* (111)-oriented bixbyite-phase In<sub>2</sub>O<sub>3</sub> with HF adsorbed on its previously bare surface at an areal density of 5.1 nm⁻², 1.78 nm² surface cell: r2SCAN+rVV10 (remark: a rebuilt layer, which a real surface needn't reach; from a provisional projection) mean ICOHP of the intact back bonds to In before the modification (lifted surface O bonded to 1 H of the added atoms) -4.77 eV, mean ICOHP of the intact back bonds to In after the modification (lifted surface O bonded to 1 H of the added atoms) -3.59 eV